Calculated properties

We ran vdW-DF2 on dicobalt hexacarbonyl tert-butylacetylene adsorbed on Mo(110), with half a layer of O in threefold hollows (2×1) (coverage 0.55 per nm², reacted: 1 of its O on 2 Mo, 1 of its Co on 2 Mo, rearranged, and in the adsorbate 1 Co-C bond opened and 1 C-C and 1 Co-C bonds formed) (remark: not checked against measurements; other products may be lower) and found that its reaction energy for chemisorption from the gas, with reaction at the surface (negative = exothermic) is -0.50 eV. We ran r2SCAN on P at the O position (P<sub>O</sub>) in α-Ga<sub>2</sub>O<sub>3</sub> (charge -1) and found that its P self-force constant along the softest principal axis is 13.9 eV/Å², its on-site force constant of P along the intermediate principal axis is 26.7 eV/Å² and its on-site force constant of P along the stiffest direction is 34.0 eV/Å². When an isolated pair of neutral Cu and Bi atoms (lowest electronic state found, relative to the separate atoms) is calculated with scalar-relativistic PBE0 (remark: not checked against measurements; lacks spin-orbit coupling, which matters here), the interaction potential at an internuclear distance of 1.8 Å is 3.530 eV, the interaction potential at an internuclear distance of 2 Å is 0.023 eV and the interaction potential at an internuclear distance of 2.2 Å is -1.351 eV. When an O atom (bonded to 3 In and 1 Zn; 3.40 Å from the defect) at an O vacancy holding one H (charge +1; as H on metal; the missing O was bonded to 3 In; nearest metals In at 2.0 Å, In at 2.0 Å, In at 2.2 Å, Ga at 3.5 Å and Zn at 3.7 Å) in amorphous In-Ga-Zn-O (In:Ga:Zn = 3:1:2) is calculated with LAK on r²SCAN geometries (remark: such values missed their lab check; a learned potential made the glass), the NQCC C_Q for ¹⁷O is 1.19 MHz. We ran rev-vdW-DF2//r²SCAN+rVV10 on (2,4-dimethylpentadienyl)(ethylcyclopentadienyl)ruthenium adsorbed on a full inhibitor layer of butanethiol (bound by BuSH → C4H9S* + ½ H2; 5.7 per nm²), less one molecule per cell, on Ru (0001), bare (1.57 nm² cell) (remark: not checked against measurements) and found that its molecular ΔE<sub>ads</sub> (negative for binding) is -0.55 eV. When substitutional Al solute on the B site at a coherent (111) twin boundary in BN [F-43m] (a rotation twin, charge 0) is calculated with r2SCAN, the Bader charge on Al at the site closest to the fault plane is 2.51 e, the nearest-neighbour distance of Al at the site closest to the fault plane is 1.752 Å, the Q<sub>Bader</sub>(Al), far from the fault is 2.51 e, the shortest bond length of Al in the bulk-like region away from the fault is 1.748 Å and the relaxation volume at a bulk-like site far from the fault plane is 8.3 Å^3. When a vdW heterojunction of 1L PtSe<sub>2</sub> on 1L HfS<sub>2</sub> with antiparallel AbC-AcB stacking order (sites lettered from the bottom, anions in capitals, strained to a common lattice) is calculated with r²SCAN+rVV10 (remark: not checked against measurements), the interlayer distance between facing atomic planes is 3.101 Å, the electrostatic potential difference (vacuum above minus vacuum below) is -25.1 mV, the interlayer shear frequency ω<sub>S</sub> in the rigid-layer model is 14.5 cm⁻¹, the LB mode frequency (rigid-layer approximation) is 28.5 cm⁻¹ and the interlayer electron transfer (bottom to top) is 0.39 ×10¹² cm⁻². We ran transition-state theory on ωB97M-V//r²SCAN+rVV10 on the reaction O-H* + InCp → O-In* + CpH (InCp = (cyclopentadienyl)indium) on amorphous SiO<sub>2</sub> with 4.1 OH/nm² (1.45 nm² cell, gas at 10 Pa) (remark: not checked against measurements; one patch of a glass that a learned potential made; the slab has a lower form) and found that its Arrhenius desorption energy E<sub>des</sub> of the gaseous product, T = 250 °C is 0.50 eV and its decadic logarithm of the rate constant for release of the gaseous product from the surface in s⁻¹ at 250 °C is 11.0. When HCl/In<sub>2</sub>O<sub>3</sub>(111) (bixbyite phase, coverage 10.1 nm⁻², clean starting surface) (1.78 nm² cell) is calculated with r²SCAN+rVV10 (remark: a rebuilt layer, which a real surface needn't reach), the Bader charge before modification (mean), lifted surface In bonded to 5 added Cl is 1.90 e, the mean net Bader charge after modification, lifted surface In atoms bonded to 5 added Cl atoms is 1.74 e, the ⟨d(In–O)⟩ before modification (unbroken back bonds, lifted surface In bound to 5 added Cl) is 2.087 Å and the average length of the intact In–O back bonds after surface modification (lifted surface In bonded to 5 added Cl) is 2.287 Å. We ran r²SCAN on r²SCAN+rVV10 geometries on the reaction Si-C + H2O → Si-OH + H-C of one molecule with one Si-C bond in amorphous SiOCN with 11 at.% H (Si<sub>40</sub>O<sub>40</sub>N<sub>18</sub>C<sub>10</sub>H<sub>14</sub> model) (mean over 3 typical bonds) (remark: the same calculation in r2SCAN+rVV10 missed its lab check on reaction energies; the glass is a bond-switching model) and found that its reaction energy ΔE referenced to the isolated molecule and the bare glass, negative if favorable is 0.04 eV. We ran r²SCAN+rVV10 on Ru/Ir(100), single adatom at a close-packed step (remark: this method missed its lab check on metal adatoms; functionals disagree on its spin) and found that its energy change on adsorbing a free atom at the step's foot (negative if bound) is -6.475 eV. When ScRhSi [Pnma] (r2SCAN structure, axes b < a < c) is calculated with HSE06, the v<sub>F</sub> (Fermi-surface average) is 4.01 ×10⁵ m/s. We ran LAK on r²SCAN geometries on an O atom (bonded to 3 Ga; 3.10 Å from the defect) at an O vacancy (charge 0; the missing O was bonded to 3 Ga; nearest metals Ga at 1.5 Å, Ga at 1.7 Å, Ga at 2.5 Å, In at 3.0 Å and Ga at 3.3 Å) in amorphous indium-gallium oxide (1:1 In:Ga) (remark: such values missed their lab check; a learned potential made the glass) and found that its NQCC C_Q for ¹⁷O is 6.24 MHz. When wurtzite AlN alloyed with Sb at 16.7% of the cation sites (stress-free, one quasi-random Al40Sb8N48 cell) is calculated with HSE06, the static dielectric tensor component ε<sub>11</sub> = ε<sub>22</sub> at constant strain (3 ∥ c) is 14.46 and the ε<sub>zz</sub> (static, z ∥ c) at constant strain is 17.39. When the etch step Cl2(g) → Cl (on 1 O) + Cl (on 1 Ti) (Cl2 breaking its Cl-Cl bond) on pristine (101) facet of anatase TiO<sub>2</sub> (1.16 nm² cell) is calculated with transition-state theory on RPBE//r²SCAN+rVV10 (remark: not checked against measurements), the log10(rate/s⁻¹) per free site, from the gas at 1 Torr and 25 °C is -19.2, the log10(rate/s⁻¹) per free site, from the gas at 1 Torr and 250 °C is -10.0 and the log10(rate/s⁻¹) per free site, from the gas at 1 Torr and 600 °C is -4.9. When the Co(CH<sub>2</sub>CCH<sub>2</sub>)(CO)<sub>3</sub>* fragmentation step giving Co(CH<sub>2</sub>CCH<sub>2</sub>)(CO)<sub>2</sub>* + CO* on an Co(0001) slab is calculated with harmonic transition-state theory on RPBE//rev-vdW-DF2, the log10 of the forward rate constant in s⁻¹ at 200 °C is 13.0, the log10 of the forward rate constant in s⁻¹ at 300 °C is 13.0, the log10 of the forward rate constant in s⁻¹ at 400 °C is 13.1 and the base-10 logarithm of the per-site reverse rate constant in s⁻¹ at 300 °C and unit coverages is 7.3. When antipolar orthorhombic (Pbca) HfO2 with Sn on 6.25% of the cation sites and uncompensated vacancies on 1.56% of the O sites (stress-free, one quasi-random Hf30Sn2O63 cell) is calculated with LDA (remark: not checked against measurements), the energy difference from the polar Pca2_1 phase, E − E(Pca2_1) is -13.4 meV per formula unit. When the Σ5 (210)[001] symmetric tilt grain boundary in θ-CuAl2 is calculated with RPBE (remark: not checked against measurements), the work of separation into two free surfaces is 1.71 J/m2. When bilayer 3R-MoSe<sub>2</sub> with stacking sequence AbA-BcB from bottom to top (at -1% biaxial strain, sites lettered from the bottom, anions in capitals) is calculated with r²SCAN+rVV10 (remark: not checked against measurements), the valence band edge E<sub>v</sub> at the zone centre relative to the vacuum above the top surface is -5.465 eV, the share of the VBM partial charge density in layer 1 from the bottom is 47 %, the share of the VBM partial charge density in layer 2 from the bottom is 53 %, the vacuum-aligned CBM at fractional position 0.55 along Γ→K (top-side vacuum reference) is -4.024 eV, the fraction of the CBM state localized on layer 1 from the bottom is 58 % and the fraction of the CBM state localized on layer 2 from the bottom is 42 %. When the band of the antisymmetric O-H stretch of hydrogen-bonded OH2 bonded to Zn (4 modes per cell) on hydroxylated wurtzite ZnO(10-10), with 3.0 terminal OH, 3.0 bridging OH and 3.0 H2O per nm² (1.3 nm² cell) is calculated with r²SCAN+rVV10, the ⟨d⟩ of the stretching bonds is 1.004 Å, the Cartesian interatomic force constant along the bond is 31.9 eV/Å² and the H···O hydrogen-bond length is 1.68 Å. When Ir at the Ga position (Ir<sub>Ga</sub>) in ZnInGaO<sub>4</sub> [R3m] (with the pure elements as reservoirs) is calculated with rev-vdW-DF2 with HSE06 band edges (remark: not checked against measurements), the defect formation energy E^f for a mid-gap Fermi level is 5.45 eV and the thermodynamically stable charge state at E<sub>F</sub> = E<sub>VBM</sub> + E<sub>g</sub>/2 is 1 e. We ran B2GP-PLYP-D3(BJ)//ωB97X-D3(BJ) on gaseous BCl3(NH3) (name: amminetrichloroboron) (remark: not checked against measurements; the ion is at best metastable; a dipole-bound anion wouldn't show in this basis) and found that its adiabatic electron affinity (optimised anion fragmented but still loosely held together) is -0.25 eV. When the model's 2 O atoms bonded to two Si in the amorphous Al2SiO5 in a stack of Al<sub>2</sub>SiO<sub>5</sub> on (0001) GaN is calculated with PBEsol on HSE06 geometries (remark: atoms' shifts narrowly missed their lab check; one small model of the interface), the site-averaged O 1s XPS binding energy shift from the mean peak position inside the amorphous Al<sub>2</sub>SiO<sub>5</sub> (initial-state approximation) is 0.12 eV, the minimum initial-state O 1s core-level shift relative to the mean line inside the amorphous Al<sub>2</sub>SiO<sub>5</sub> is 0.07 eV and the maximum initial-state O 1s XPS chemical shift, measured from the mean peak position inside the amorphous Al<sub>2</sub>SiO<sub>5</sub> is 0.17 eV. We ran HSE06 on r²SCAN geometries on a Zn atom (bonded to 4 O; 2.35 Å from the defect) at interstitial H (charge -1; as a hydroxyl; nearest metals Zn at 2.4 Å, In at 2.5 Å, Zn at 2.6 Å, In at 2.6 Å and Zn at 2.8 Å) in amorphous indium-zinc oxide (1:3 In:Zn) (remark: such values missed their lab check; a learned potential made the glass; metals trap two of the electrons, and in HSE06 such forms are almost never as stable as charge +1; includes a lasting rearrangement of the glass) and found that its ⁶⁷Zn quadrupolar coupling constant C_Q is -18.0 MHz.